* Rh3Mg2Ga (P4/mmm, no. 123): r2SCAN+SOC D(E) averaged from about 0.4 eV below to about 0.4 eV above E_F 0.405 states/eV per atom
* Zr3PtN (Cmcm, no. 63): DFT (PBEsol) D(E) averaged from about 0.4 eV below to about 0.4 eV above E_F 0.573 states/eV per atom
* Hf3C2Si (P63/mmc): MS0 D(E) averaged from about 0.4 eV below to about 0.4 eV above E_F 0.255 states/eV per atom
* Rh6PtGa (C2/m), neutral Ga-on-Pt antisite, 32-atom cell: HSE06 hybrid DFT D(E) averaged from about 0.4 eV below to about 0.4 eV above E_F 0.723 states/eV per atom
* LuSc3CS3 (Amm2, no. 38): DFT (PBEsol) D(E) averaged from about 0.4 eV below to about 0.4 eV above E_F 0.306 states/eV per atom, E_mix (ref. Sc4CS3 and Lu4CS3, both Cmmm) -1.898 meV per atom
* SrAgAl6 (P4/mmm, no. 123): DFT (PBEsol) D(E) averaged from about 0.4 eV below to about 0.4 eV above E_F 0.276 states/eV per atom, G_Hill 28.75 GPa, polycrystalline Young's modulus (Hill) 75.35 GPa, elastic constant C11 104.3 GPa, elastic constant C12 25.07 GPa, elastic constant C13 61.53 GPa
* Mg2Ti4CN (P-3m1, no. 164), B_C, 1 in 4: OFR2 D(E) averaged from about 0.4 eV below to about 0.4 eV above E_F 0.716 states/eV per atom
* CaLaNi4In2 (Pmm2, no. 25), Ni_Ca^0, 32-atom cell: MS-B86bl D(E) averaged from about 0.4 eV below to about 0.4 eV above E_F 0.781 states/eV per atom
* HfMoPt4Si6 (Pm), Ge substituting for Si (next to 2 Hf, 2 Mo and 2 Pt), 1 in 12: HSE06 hybrid DFT D(E) averaged from about 0.4 eV below to about 0.4 eV above E_F 0.219 states/eV per atom
* TiZnIn2 (P4/mmm, no. 123): r2SCAN meta-GGA D(E) averaged from about 0.4 eV below to about 0.4 eV above E_F 0.355 states/eV per atom
* Cs2Mo3As3 (P-6m2, no. 187), Si_As (site 2 of 2), 1 in 12: HSE06 hybrid DFT D(E) averaged from about 0.4 eV below to about 0.4 eV above E_F 0.304 states/eV per atom
* Fe3Pt (R-3m): DFT (PBEsol) D(E) averaged from about 0.4 eV below to about 0.4 eV above E_F 0.782 states/eV per atom, spin polarization near E_F -43.64 %, largest atomic spin magnetic moment 2.771 μ_B; vs experiment: Fe3Pt (Cu3Au type, Pm-3m): ordered moment = 2.7 μB (for Fe, 4.2 K, atomically ordered)
* Co2FeSi (P4/mmm, no. 123), Mn_Fe, 1 in 8: r2SCAN meta-GGA D(E) averaged from about 0.4 eV below to about 0.4 eV above E_F 0.290 states/eV per atom, spin polarization near E_F 12.62 %, total spin moment per cell 46.07 μ_B, largest atomic spin magnetic moment 3.383 μ_B
* WC-type HfS (P-6m2): AM05 D(E) averaged from about 0.4 eV below to about 0.4 eV above E_F 0.116 states/eV per atom
* PuPt2Si2 (P4/nmm): AM05 (remark: not the ground state) D(E) averaged from about 0.4 eV below to about 0.4 eV above E_F 1.803 states/eV per atom, spin polarization near E_F 72.21 %, largest atomic spin magnetic moment 5.034 μ_B
* CuCr2O4 (Fd-3m), neutral Cu vacancy, 28-atom cell: DFT (PBEsol) D(E) averaged from about 0.4 eV below to about 0.4 eV above E_F 0.581 states/eV per atom, spin polarization near E_F 98.63 %, total spin moment per cell 19 μ_B, largest atomic spin magnetic moment 2.181 μ_B
* SrGa6 (P4/mmm, no. 123), Sr_i^0, 28-atom cell: DFT (PBEsol) D(E) averaged from about 0.4 eV below to about 0.4 eV above E_F 0.281 states/eV per atom
* Sr2RhPtN (P4/mmm), As substituting for N, 1 in 6: MS-PBEl D(E) averaged from about 0.4 eV below to about 0.4 eV above E_F 0.418 states/eV per atom
* Yb4Rh7Sb6 (Im-3m, no. 229), Ag_Rh (6-fold site), 1 in 14: DFT (PBEsol) D(E) averaged from about 0.4 eV below to about 0.4 eV above E_F 4.006 states/eV per atom
* TiMoAuAl (Pmmm, no. 47): r2SCAN+SOC D(E) averaged from about 0.4 eV below to about 0.4 eV above E_F 0.591 states/eV per atom
* Zr2Cr3Si (P6_3/mmc, no. 194), Mn_Cr, 1 in 18: v2-sregTM D(E) averaged from about 0.4 eV below to about 0.4 eV above E_F 0.881 states/eV per atom
* ZrNi4In (F-43m), Cd substituting for In, 1 in 4: DFT-LDA D(E) averaged from about 0.4 eV below to about 0.4 eV above E_F 0.824 states/eV per atom
* TaIr3Al2 (P4/mmm, no. 123), In_Al, 1 in 8: HISS D(E) averaged from about 0.4 eV below to about 0.4 eV above E_F 0.257 states/eV per atom
* LaPdZn (P31m, no. 157), Y_La, 1 in 9: HISS D(E) averaged from about 0.4 eV below to about 0.4 eV above E_F 0.553 states/eV per atom
* V2Te3, sheet: optB88-vdW D(E) averaged from about 0.4 eV below to about 0.4 eV above E_F 0.669 states/eV per atom
* 1T-TiSe2 (P-3m1, no. 164), Mg_Ti, 1 in 9: vdW-DF2 D(E) averaged from about 0.4 eV below to about 0.4 eV above E_F 0.297 states/eV per atom
* La2NiAl4Ge2 (I4/mmm, no. 139), Y_La, 1 in 8: optPBE-vdW D(E) averaged from about 0.4 eV below to about 0.4 eV above E_F 0.444 states/eV per atom
* Ca2IrRhGe4 (Amm2, no. 38), Zn_Ge (next to 1 Ge, 2 Ir and 1 Rh), 1 in 16: r2SCAN+SOC D(E) averaged from about 0.4 eV below to about 0.4 eV above E_F 0.386 states/eV per atom
* ScV3O6 (R3, no. 146): r2SCAN meta-GGA D(E) averaged from about 0.4 eV below to about 0.4 eV above E_F 0.397 states/eV per atom, spin polarization near E_F 99.97 %, largest atomic spin magnetic moment 1.907 μ_B, E_mix (ref. V2O3 and Sc2O3, both R-3c) 21.58 meV per atom
* TiNb2WAl12 (Cmm2, no. 35), V_Nb^0 (site 2 of 2), 48-atom cell: DFT (PBEsol) D(E) averaged from about 0.4 eV below to about 0.4 eV above E_F 0.250 states/eV per atom
* Ti6Ru4CuRh (I4/mmm, no. 139): vdW-DF-C09 D(E) averaged from about 0.4 eV below to about 0.4 eV above E_F 0.602 states/eV per atom
* Sr3Fe2CoO9 (P-3m1, no. 164), Ca_Sr (site 2 of 2), 1 in 9: r2SCAN+rVV10 D(E) averaged from about 0.4 eV below to about 0.4 eV above E_F 0.238 states/eV per atom, spin polarization near E_F -32.28 %, total spin moment per cell 29.16 μ_B, largest atomic spin magnetic moment 3.096 μ_B